Calculated properties

NiMnAg2F7 (Imma, #74) by PBE+U => highest spin moment of any atom 3.890 μ_B
rhombohedral BiFeO3 (R3c), +2.25% biaxial strain in the (0001) plane by DFT-r2SCAN => net magnetization 0.00 μB per atom [measured: BiFeO3 (perovskite): saturation moment per atom 0.01 μB (in a saturating field, 5 K, weak ferromagnetism of canted antiferromagnet, epitaxial film, SQUID magnetometry)]
ZrTiO4 (Cmmm, #65) by DFT-PBE (remark: doubtful) => conduction-band effective mass 0.92 mₑ
Al3GaIn2N6 (P31m, #157), +2.4% uniaxial strain along [0001] by DFT-r2SCAN => calculated minimum vertical band gap 1.653 eV
GaTe, ultrathin sheet by DFT-PBEsol (remark: without LO-TO splitting) => highest-frequency Γ mode without LO–TO splitting 290 cm-1
In2Ni4MnSc (R-3m, #166), -1.5% biaxial strain in the (0001) plane by DFT-PBE => perpendicular strain ε⊥ along the (0001) normal 1.069 %
MoW3 (P2/m, #10) by DFT-PBEsol => a-axis lattice constant 2.725 Å, length of lattice vector b 4.456 Å, lattice parameter c 5.220 Å, mass per unit volume 17.23 g/cm3, ⟨dNN⟩ 2.724 Å
Zr2PbCaO6 (Pmm2, #25) by DFT (LDA) => E_form -3.21 eV atom⁻¹
3C-SiC (F-43m, #216), +2% biaxial strain in the (111) plane by PET-OMat-S (machine-learned potential) => strain energy Es 14.00 meV/atom, direction-averaged in-plane stress σip (positive for tension) 10.23 GPa
Li2TaVO6 (R3), +3% uniaxial strain along [0001] by DFT-PBE (remark: doubtful) => conduction-band effective mass 3.40 mₑ
Ge2SSe (P21/m, #11), +3.6% biaxial strain in the (001) plane, other dimensions held by rev-vdW-DF2 => conduction-band effective mass 0.29 mₑ
TiSi (Cmmm, #65), -4.5% biaxial strain in the (001) plane, other dimensions held by SCAN => DOS near EF (about ±0.2 eV) 0.451 states/eV per atom